Crystal & Symmetry & System & Theory & Remark & Conduction-band effective mass [m_e] \\
\hline
Pd$_3$Nb$_2$Se$_8$ & Pbam & -1% biaxial strain in the (001) plane & DFT (PBEsol) & - & 0.53 \\
Al$_7$PAs$_6$ & R3 & - & r²SCAN+D3(BJ) & - & 0.31 \\
GeSi2O6 & C2/c & on the lattice of SnSi2O6 & DFT (PBE) & - & 0.53 \\
cubic SrHfO3 & Pm-3m & - & DFT (PBE) & - & 0.49 \\
InBr3 & - & sheet & DFT (PBE) & - & 0.66 \\
vacancy-ordered double perovskite cesium hexachlorostannate & Fm-3m & - & r²SCAN+SOC & - & 0.61 \\
ordered GaSe$_{0.75}$S$_{0.25}$ & Pm & - & PBEsol+D3(BJ) & - & 0.12 \\
CsCu$_2$Br$_3$ & Cmcm & +1% uniaxial strain along [010] & PBE+D3(BJ) & - & 0.33 \\
TiSiO$_4$ (titanium orthosilicate) & F-43m & - & DFT-LDA & doubtful & 3.23 \\
Hf$_2$ZrTiO$_8$ & Pmm2 & at 1.5 GPa & r2SCAN meta-GGA & doubtful & 3.33 \\
h-boron nitride & - & - & SCAN & - & 0.53 \\
antifluorite lithium selenide & - & - & vdW-DF-C09 & - & 0.38 \\
ordered AlP$_{0.75}$As$_{0.25}$ & Amm2 & on the lattice of Al4P3Sb & r2SCAN meta-GGA & - & 0.32 \\
half-Heusler TaFeSb & F-43m & +0.5% biaxial strain in the (001) plane & GLLB-SC & doubtful & 0.37 \\
Pb$_2$ZrSnO$_6$ & P4/mmm & - & DFT (PBEsol) & - & 0.29 \\
SnZnO$_2$ & P4mm & at 3 GPa & DFT-LDA & - & 0.41 \\